First-principles data

GeSi2 (space group P3m1), -0.8% (11-20) biaxial strain by DFT (PBEsol) → energy relative to the unstrained cell 1.616 meV/atom, mean in-plane stress, positive in tension -1.565 GPa
Mg2CdPb (space group Pmm2), -1% (100) biaxial strain by MACE-MPA-0 (machine-learned potential) → energy relative to the unstrained cell 0.503 meV/atom, mean in-plane stress, positive in tension -0.319 GPa
Sr2PbTi3O9 (space group P4/mmm), +0.5% biaxial strain in the (001) plane by DFT (r2SCAN) → energy relative to the unstrained cell 0.596 meV/atom, mean in-plane stress, positive in tension 1.842 GPa
Li2TaNbO6 (space group R-3), uniaxial strain ∥ [11-20]: -1.5% by PET-MAD-S 1.6 (machine-learned potential) → energy relative to the unstrained cell 1.601 meV/atom, uniaxial stress, positive in tension -3.224 GPa
marcasite-type OsP2 (space group Pnnm), +1.6% uniaxial strain along [010] by DFT (PBEsol) → energy relative to the unstrained cell 5.949 meV/atom, uniaxial stress, positive in tension 8.117 GPa
AlB3P4 (space group P-43m), +4.5% uniaxial deformation along [111], cell otherwise fixed by MACE-MPA-0 (machine-learned potential) → energy relative to the unstrained cell 16.28 meV/atom, uniaxial stress, positive in tension 8.277 GPa
TaNb5C2N4 (space group C2/m), -1.6% (010) biaxial strain by PET-OMAD-S (machine-learned potential) → energy relative to the unstrained cell 8.495 meV/atom, mean in-plane stress, positive in tension -8.055 GPa
Ni4AgCuSn2 (space group R-3m), -1.5% (10-10) biaxial strain by MACE-MPA-0 (machine-learned potential) → energy relative to the unstrained cell 2.314 meV/atom, mean in-plane stress, positive in tension -1.642 GPa
HfPtSe4 (space group P2/m), +1.2% biaxial strain in the (100) plane by PBE+D3(BJ) → energy relative to the unstrained cell 2.236 meV/atom, mean in-plane stress, positive in tension 1.357 GPa
WFe (space group Cmmm), -1.2% biaxial strain in the (001) plane by EAM (force field) → energy relative to the unstrained cell 6.608 meV/atom, mean in-plane stress, positive in tension -6.478 GPa
Sr2NbTiO6 (space group P4/mmm), uniaxial strain ∥ [001]: +1% by PET-OMAD-S (machine-learned potential) → energy relative to the unstrained cell 1.105 meV/atom, uniaxial stress, positive in tension 2.848 GPa
YFe4Al8 (space group I4/mmm), -1.6% (001) biaxial strain by PET-OMat-S (machine-learned potential) → energy relative to the unstrained cell 7.257 meV/atom, mean in-plane stress, positive in tension -5.062 GPa
Hf3ZrO8 (space group C2/m), -1% (001) biaxial strain by PET-OMAD-S+D3(BJ) (machine-learned potential) → energy relative to the unstrained cell 1.871 meV/atom, mean in-plane stress, positive in tension -2.706 GPa
CdSeO3 (cadmium selenite) (space group Pnma), shear strain of +1.12% between the [010] and [100] directions by DFT (PBEsol) → energy relative to the unstrained cell 0.111 meV/atom, shear stress 0.214 GPa
NbP (niobium phosphide) (space group I4_1md), under biaxial strain of +1.6% in the (001) plane, other dimensions fixed by PET-OMAD-S (machine-learned potential) → energy relative to the unstrained cell 10.64 meV/atom, mean in-plane stress, positive in tension 6.622 GPa
FePtNi2 (space group Pmm2), -3% (001) biaxial strain by EAM (force field) → energy relative to the unstrained cell 10.16 meV/atom, mean in-plane stress, positive in tension -5.146 GPa
Cu5NiSn2 (space group Pmm2), +2.4% uniaxial strain along [001], other dimensions held by DFT-LDA (remark: doubtful) → energy relative to the unstrained cell 3.688 meV/atom
In4PAs3 (space group Cmm2), +1.2% (100) biaxial strain by GFN1-xTB (tight binding) → energy relative to the unstrained cell 1.963 meV/atom, mean in-plane stress, positive in tension 0.969 GPa
SnSiO4 (space group Pmn21), -1.2% biaxial strain in the (001) plane by PET-MAD-S 1.6 (machine-learned potential) → energy relative to the unstrained cell 3.556 meV/atom, mean in-plane stress, positive in tension -4.791 GPa
low quartz (silica), +2.25% uniaxial deformation along [0001], cell otherwise fixed by MACE-MPA-0 (machine-learned potential) → energy relative to the unstrained cell 1.945 meV/atom, uniaxial stress, positive in tension 2.072 GPa
wurtzite aluminum nitride (space group P6_3mc), uniaxial strain ∥ [11-20]: +2% by DFT (r2SCAN) → energy relative to the unstrained cell 4.311 meV/atom, uniaxial stress, positive in tension 6.670 GPa
YAlO3 (yttrium orthoaluminate) (space group R-3c), under biaxial strain of +1% in the (0001) plane, other dimensions fixed by DFT (PBEsol) → energy relative to the unstrained cell 3.086 meV/atom, mean in-plane stress, positive in tension 5.251 GPa
GaAlP2 (space group P-4m2), uniaxial strain ∥ [100]: +0.8% by r2SCAN+D3(BJ) → energy relative to the unstrained cell 0.554 meV/atom, uniaxial stress, positive in tension 1.125 GPa
Y2Sc5N7 (space group R-3m), -1.5% biaxial strain in the (0001) plane by PET-OMAD-S (machine-learned potential) → energy relative to the unstrained cell 7.717 meV/atom, mean in-plane stress, positive in tension -7.039 GPa